Formula; System; Theory; Remark; Result
amorphous Al–Si–B–O–N (27 at.% Al, 9.1 at.% Si, 7.4 at.% B, 30 at.% O and 26.6 at.% N); -; r2SCAN+rVV10; a learned potential made the glass; "speed of sound (longitudinal) 8.66 km s⁻¹; transverse sound velocity 4.83 km s⁻¹"
amorphous AlN; point defect Ta_Al, site-averaged; HSE06; "this method failed its lab check in oxides; a learned potential made the glass"; "transition level ε(0/+2) measured from the VBM 2.31 eV; transition level ε(0/+2) measured down from the CBM 1.21 eV"
amorphous In68Zn32 oxide; -; r2SCAN+rVV10; a learned potential made the glass; "harmonic lattice specific heat CV at 100 K 0.181 J g⁻¹ K⁻¹; harmonic lattice specific heat CV at 150 K 0.260 J g⁻¹ K⁻¹; harmonic lattice specific heat CV at 200 K 0.319 J g⁻¹ K⁻¹; harmonic lattice specific heat CV at 250 K 0.360 J g⁻¹ K⁻¹; harmonic lattice specific heat CV at 300 K 0.390 J g⁻¹ K⁻¹; harmonic lattice specific heat CV at 400 K 0.425 J g⁻¹ K⁻¹"
amorphous ZrW (atomic ratio Zr:W = 62:38); -; r²SCAN; a learned potential made the glass; "harmonic lattice specific heat CV at 500 K 0.195 J g⁻¹ K⁻¹; harmonic lattice specific heat CV at 600 K 0.195 J g⁻¹ K⁻¹"
amorphous Hf19.3Zr14O66.7; -; r2SCAN+rVV10; a learned potential made the glass; "Cahill minimum lattice thermal conductivity at 300 K 0.96 W m-1 K-1; Cahill-Pohl lower limit to the thermal conductivity at high T 1.1 W m-1 K-1; speed of sound (longitudinal) 5.08 km s⁻¹; transverse sound velocity 2.66 km s⁻¹"
amorphous Hf–Sc–Al–O–N (22.7 at.% Hf, 10.3 at.% Sc, 8.3 at.% Al, 29.3 at.% O and 29.3 at.% N); -; r2SCAN+rVV10; a learned potential made the glass; "electronic dielectric constant εel 5.39; zero-frequency dielectric constant 22.3"
amorphous AgGeAsSe (atomic ratio Ag:Ge:As:Se = 21:9:23:47); -; r2SCAN+rVV10; a learned potential made the glass; "harmonic lattice specific heat CV at 100 K 0.219 J g⁻¹ K⁻¹; harmonic lattice specific heat CV at 150 K 0.255 J g⁻¹ K⁻¹; harmonic lattice specific heat CV at 200 K 0.272 J g⁻¹ K⁻¹; harmonic lattice specific heat CV at 250 K 0.281 J g⁻¹ K⁻¹; harmonic lattice specific heat CV at 300 K 0.286 J g⁻¹ K⁻¹; harmonic lattice specific heat CV at 400 K 0.291 J g⁻¹ K⁻¹"
amorphous ZrNbB (atomic ratio Zr:Nb:B = 68:22:10); -; r²SCAN; a learned potential made the glass; ρ 6.78 g/cm³
amorphous In23.2Zn9Sn5.3Ga3.3O59.3; -; r2SCAN+rVV10; "a learned potential made the glass; this method failed its lab check; its conductivities tend to be low"; κAF(600 K) 0.880 W m-1 K-1
amorphous SbTeSeS (atomic ratio Sb:Te:Se:S = 52:14:21:13); -; r2SCAN+rVV10; a learned potential made the glass; "mean Z*_S -2.43 e; mean Z*_Sb 2.15 e; mean Z*_Se -2.42 e; mean Z*_Te -2.10 e"
amorphous Ge25Ga20As6Se49; -; r2SCAN+rVV10; a learned potential made the glass; "harmonic lattice specific heat CV at 500 K 0.325 J g⁻¹ K⁻¹; harmonic lattice specific heat CV at 600 K 0.327 J g⁻¹ K⁻¹"
amorphous WTaSiB (atomic ratio W:Ta:Si:B = 50:15:8:27); -; r²SCAN; "a learned potential made the glass; this method failed its lab check"; "total thermal conductivity at 300 K 4.57 W m-1 K-1; electronic contribution to the thermal conductivity at 300 K 4.06 W m-1 K-1; κ_lat at T = 300 K 0.51 W m-1 K-1"